1. α-cristobalite SiO2(101) with 4.9 single silanols per nm², reaction O-SiH2(NHtBu)* + iPrOH → O-SiH2(OiPr)* + tBuNH2 (co-reactant's ligand exchange; following O-H* + SiH2(NHtBu)2 → O-SiH2(NHtBu)* + tBuNH2; the grafted Si is bonded to one O of the surface), 1.63 nm² cell: RPBE//r2SCAN+rVV10 (remark: r2SCAN+rVV10 missed its lab check on barriers; a higher saddle may lie on the way) E_act (adsorbed reactants → TS) 1.08 eV, energy of the transition state with respect to the infinitely separated reactants 0.85 eV
2. Ge(111) covered by 1 ML H (one per top Ge atom), etch step (*Ge)3GeBr + HF(g) → (*Ge)2GeBrF + *GeH (HF breaking the Ge-Ge back bond), 1.25 nm² cell: rev-vdW-DF2//r2SCAN+rVV10 (remark: r2SCAN+rVV10 missed its lab check on barriers) E(TS) − E(adsorbed state) 2.17 eV, E_TS relative to the separated reactants 1.90 eV, barrier height for the reverse reaction 1.25 eV
3. amorphous Si3N4 with 4.3 NH2 and 4.3 NH per nm², etch step (*N)3Si(NH2) + HF(g) + NH3(g) → (*N)3SiF + NH3(g) + NH3(g) (HF replacing NH2, with NH3 as the proton's relay), at the Si that starts bonded to N at 1.73, N at 1.73, N at 1.79 and N at 1.79 Å, whose 1.73 Å bond breaks, 1.16 nm² cell: HSE06-D3(BJ)//r2SCAN+rVV10 (remark: r2SCAN+rVV10 missed its lab check on barriers; a proton is already shared or passed in the adsorbed state; its edge-sharing tetrahedra may be unusually reactive; one patch of a glass that a learned potential made; one site of one small amorphous model; the surface is metastable, as it has a lower form) E_act (adsorbed reactants → TS) 1.22 eV, ΔE_overall (maximum of later-state minus earlier-state energy, incl. desorption) 1.22 eV